Computed values

crystal  case  theory  remark  result
a-SiO2 with an areal Si-CH3 density of 4.1 per nm²  one impact of a neutral 15 eV Ar atom, incident along the normal, aimed at a point 0.1 Å from the highest Si atom, on a line that passes 1.28 Å from H 1.7 Å above the top and 1.40 Å from C 0.8 Å above the top, slab at 0 K  r2SCAN molecular dynamics  one trajectory, not a mean; a learned potential made the glass  Ar projectile depth at deepest penetration (from the topmost host atom, positive downward) -1.09 Å; projectile–C d_min over the whole run 2.21 Å; projectile–H d_min over the whole run 1.93 Å; projectile–O d_min over the whole run 1.97 Å; projectile–Si d_min over the whole run 1.79 Å
F/Si(100) at a coverage of 13.5 atoms/nm² (starting from the clean p(2×2) buckled-dimer surface)  one impact of a neutral 35 eV Ar atom, incident along the normal, on a line that passes 0.72 Å from F 1.0 Å above the top and 1.81 Å from Si 0.2 Å below the top, slab at 0 K  r2SCAN molecular dynamics  one trajectory, not a mean  Ar projectile depth at deepest penetration (from the topmost host atom, positive downward) -0.47 Å; projectile–F d_min over the whole run 1.49 Å; projectile–Si d_min over the whole run 2.59 Å; max. recoil KE of any Si slab atom 12.80 eV; max. recoil KE of any F slab atom 6.67 eV